DFT results

We ran r²SCAN on CaMgIr₄ in #216 and found that its N(E_F) with SOC is 0.88 per eV per atom and its cohesive energy with SOC is 5.28 eV atom⁻¹.

We ran r²SCAN on Ta2TeSe2 in P21/m and found that its N(E_F) with SOC is 0.34 per eV per atom.

When BaMgSn6 in P4/mmm is calculated with r²SCAN, the N(E_F) with SOC is 0.56 per eV per atom.

When LaNi₄Sn in #65 is calculated with r²SCAN, the N(E_F) with SOC is 0.83 per eV per atom.

When La3YSn12 in P4/mmm is calculated with r²SCAN, the N(E_F) with SOC is 0.66 per eV per atom.

When Fr₂InAmI₆ in #225 is calculated with r²SCAN+rVV10, the N(E_F) with SOC is 0.54 per eV per atom.

When BaZn₂Sn₂ in #139 is calculated with r²SCAN, the N(E_F) with SOC is 0.28 per eV per atom.

We ran r²SCAN on YMgPt₂P₂ in #194 and found that its N(E_F) with SOC is 0.30 per eV per atom and its cohesive energy with SOC is 4.98 eV atom⁻¹.

We ran r²SCAN on PdSnTe in #29 and found that its N(E_F) with SOC is 0.16 per eV per atom.

We ran r²SCAN on L21 Rh₂MnSn and found that its N(E_F) with SOC is 0.30 per eV per atom.

We ran r²SCAN on Sc₄ZnSnN₂ in #187 and found that its N(E_F) with SOC is 0.58 per eV per atom.

We ran r²SCAN on HfTa₂Al₂ in #127 and found that its N(E_F) with SOC is 0.49 per eV per atom and its cohesive energy with SOC is 5.95 eV atom⁻¹.

We ran r²SCAN+rVV10 on EuAu3(CN)6·3H2O in P63/mcm and found that its N(E_F) with SOC is 0.28 per eV per atom.

We ran r²SCAN on VPtGa in #65 and found that its N(E_F) with SOC is 0.44 per eV per atom.

When RhGe₂Te₂Se₂ in #12 is calculated with r²SCAN+rVV10, the N(E_F) with SOC is 0.31 per eV per atom.

We ran r²SCAN on ZrCuAuIn in #216 and found that its N(E_F) with SOC is 0.33 per eV per atom.

When HfNi₂Pt in #123 is calculated with r²SCAN, the N(E_F) with SOC is 0.17 per eV per atom and the cohesive energy with SOC is 5.82 eV atom⁻¹.

We ran r²SCAN on CaAu₂Al₂ in #129 and found that its N(E_F) with SOC is 0.40 per eV per atom.

When Ba₃Ga₂Sn₄ in #12 is calculated with r²SCAN, the N(E_F) with SOC is 0.50 per eV per atom.

When ScZrPt₂ in #63 is calculated with r²SCAN, the N(E_F) with SOC is 0.51 per eV per atom and the cohesive energy with SOC is 6.19 eV atom⁻¹.

When Ca₈Ir₂Cu in #8 is calculated with r²SCAN, the N(E_F) with SOC is 0.46 per eV per atom and the cohesive energy with SOC is 3.20 eV atom⁻¹.

We ran r²SCAN on YPtCuSn₂ in #119 and found that its N(E_F) with SOC is 0.36 per eV per atom.

We ran r²SCAN on La2Pt3P in Fmmm and found that its N(E_F) with SOC is 0.28 per eV per atom and its cohesive energy with SOC is 5.73 eV atom⁻¹.

We ran r²SCAN on Ba2Cu2SbO6 in C2/m and found that its N(E_F) with SOC is 0.38 per eV per atom.

We ran r²SCAN+rVV10 on Ba₂AuInTe₅ in #36 and found that its N(E_F) with SOC is 0.18 per eV per atom.

When Pt3Au3Te8 in R-3m is calculated with r²SCAN+rVV10, the N(E_F) with SOC is 0.49 per eV per atom.

When InZr₄Te₈ in #166 is calculated with r²SCAN+rVV10, the N(E_F) with SOC is 0.36 per eV per atom.

We ran r²SCAN on SrNiSnGe₂ in #107 and found that its N(E_F) with SOC is 0.37 per eV per atom.

We ran r²SCAN on TaPt₂Zn₂ in #65 and found that its N(E_F) with SOC is 0.34 per eV per atom and its cohesive energy with SOC is 4.64 eV atom⁻¹.

When Zr₆TaIn₅ in #65 is calculated with r²SCAN, the N(E_F) with SOC is 0.63 per eV per atom.

We ran r²SCAN+rVV10 on La8Sb5As in I-4 and found that its N(E_F) with SOC is 1.11 per eV per atom.

When Y6PtS5 in C2/m is calculated with r²SCAN, the N(E_F) with SOC is 0.31 per eV per atom and the cohesive energy with SOC is 5.81 eV atom⁻¹.